## TlCoF6 (space group R-3)
r2SCAN results
remark: doubtful: the run may have ended in a false, metastable or unconverged electronic or spin state
electronic density of states near the Fermi level (within about 0.2 eV): 0.591 states/eV per atom
spin polarization near the Fermi level: -100 %

## AuInSe4 (space group C2/m)
MS-B86bl results
electronic density of states near the Fermi level (within about 0.2 eV): 0.196 states/eV per atom

## CsCl-type RhIn
optB88-vdW results
electronic density of states near the Fermi level (within about 0.2 eV): 0.665 states/eV per atom
Fermi velocity averaged over the Fermi surface: 3.868 10⁵ m/s

## Zr3O (space group P6322)
PBEsol results
electronic density of states near the Fermi level (within about 0.2 eV): 0.706 states/eV per atom

## Ti4Cr (space group I4/m)
AM05 results
electronic density of states near the Fermi level (within about 0.2 eV): 1.415 states/eV per atom

## BaCuSn3 (space group I4mm)
HSE06 results
electronic density of states near the Fermi level (within about 0.2 eV): 0.238 states/eV per atom

## Fe5SiAs (space group P4/mmm), -2% biaxial strain in the (001) plane
HSE06 results
electronic density of states near the Fermi level (within about 0.2 eV): 0.290 states/eV per atom
spin polarization near the Fermi level: -14.92 %
highest spin magnetic moment among all atomic sites: 2.750 μB

## Sc2HfInC (space group P4/mmm), +1.5% uniaxial strain along [110]
TASK results
electronic density of states near the Fermi level (within about 0.2 eV): 0.362 states/eV per atom

## PtPdZn (space group I4mm)
HISS results
electronic density of states near the Fermi level (within about 0.2 eV): 0.253 states/eV per atom
Fermi velocity averaged over the Fermi surface: 11.60 10⁵ m/s

## Mg4La (space group I4/m)
vdW-DF-C09 results
electronic density of states near the Fermi level (within about 0.2 eV): 0.477 states/eV per atom

## Ba2RhPd (space group R3m), uniaxial [1-100] strain of +2.25%
optB88-vdW results
electronic density of states near the Fermi level (within about 0.2 eV): 0.679 states/eV per atom
Fermi velocity averaged over the Fermi surface: 2.596 10⁵ m/s

## Hf3ZrCN3 (space group P3m1)
v2-sregTM results
electronic density of states near the Fermi level (within about 0.2 eV): 0.248 states/eV per atom

## Ni2Co3Pd (space group P-6m2), under biaxial strain of -1.5% in the (11-20) plane
LDA+SOC results
electronic density of states near the Fermi level (within about 0.2 eV): 1.124 states/eV per atom
highest spin magnetic moment among all atomic sites: 1.705 μB
largest single-atom μ_orb (magnitude): 0.078 μB

## LaCuO (space group P4/nmm), on the lattice of LaAuO
PBEsol results
electronic density of states near the Fermi level (within about 0.2 eV): 0.231 states/eV per atom

## Nb3Mn (space group Cmmm)
AM05 results
electronic density of states near the Fermi level (within about 0.2 eV): 1.069 states/eV per atom
Fermi velocity averaged over the Fermi surface: 3.792 10⁵ m/s

## In3Li (space group Pm-3m), cell parameters taken from In3Ga
PBEsol results
remark: doubtful: the k-mesh, or the interpolation on it, may be too coarse
electronic density of states near the Fermi level (within about 0.2 eV): 0.480 states/eV per atom
Fermi velocity averaged over the Fermi surface: 10.13 10⁵ m/s

## Ag4Cu2Ga (space group I4/mmm)
r²SCAN+D3(BJ) results
electronic density of states near the Fermi level (within about 0.2 eV): 0.258 states/eV per atom

## SrMgAg (space group P4/nmm), on the lattice of SrMgZn
r²SCAN+SOC results
electronic density of states near the Fermi level (within about 0.2 eV): 0.620 states/eV per atom

## Nb5Fe (space group P4/mmm), under biaxial strain of +1.6% in the (001) plane
TASK results
electronic density of states near the Fermi level (within about 0.2 eV): 0.999 states/eV per atom
spin polarization near the Fermi level: 7.72 %
highest spin magnetic moment among all atomic sites: 2.684 μB

## NaCl-type ScS
TPSS results
electronic density of states near the Fermi level (within about 0.2 eV): 0.518 states/eV per atom
Fermi velocity averaged over the Fermi surface: 7.474 10⁵ m/s

## CaLa2Te3 (space group P-3m1), +3.6% shear deformation between [0001] and [1-100]
LDA results
electronic density of states near the Fermi level (within about 0.2 eV): 0.483 states/eV per atom
ΔE vs. the undeformed cell: 6.369 meV per atom
shear component of the stress tensor: 1.819 GPa

## Si4C3Ge (space group P-43m), under biaxial strain of -3% in the (001) plane
PBEsol results
remark: doubtful: the k-mesh, or the interpolation on it, may be too coarse
electronic density of states near the Fermi level (within about 0.2 eV): 0.157 states/eV per atom

## IrPdGe4 (space group P4/mmm)
PBEsol results
electronic density of states near the Fermi level (within about 0.2 eV): 0.303 states/eV per atom

## Ge2SiC (space group P3m1)
optPBE-vdW results
electronic density of states near the Fermi level (within about 0.2 eV): 0.175 states/eV per atom